DFT results

With optB88-vdW//r2SCAN+rVV10, we obtain for the reaction O-H* + MoCp2H2 → O-MoH2(C5H5)* + CpH (MoCp2H2 = bis(cyclopentadienyl)dihydridomolybdenum) on a-HfO2 (6.7 OH/nm²) (1.19 nm² cell) (remark: not checked against measurements; one patch of a glass that a learned potential made) an adsorbed-product state energy with respect to the isolated reactants of 0.00 eV, a ΔE_rxn (separated reactants → separated products) of 1.19 eV, a reaction energy from the separated reactants to the separated products, with the surface annealed of 0.46 eV and a desorption energy E_des of the gas-phase product of 1.19 eV.
With r2SCAN+rVV10, we obtain for the reaction Ru(acac)2(CO)2 → C12H13O6Ru* + H* (by C-H scission, with the H going to the surface's N; Ru(acac)2(CO)2 = bis(acetylacetonato)dicarbonylruthenium) on bare TiN(100) slab (1.78 nm² cell) (remark: not checked against measurements) a reaction energy with the products still adsorbed and the surface annealed, referenced to the separated reactants of -2.98 eV.
With rev-vdW-DF2//r2SCAN+rVV10, we obtain for the reaction O-H* + AlHMe2 → O-AlHMe* + CH4 (AlHMe2 = hydridodimethylaluminium) on a-SiO2 (4.1 OH/nm²) (1.45 nm² cell) (remark: not checked against measurements; one patch of a glass that a learned potential made; the slab has a lower form) a ΔE_rxn (separated reactants → separated products) of -2.67 eV.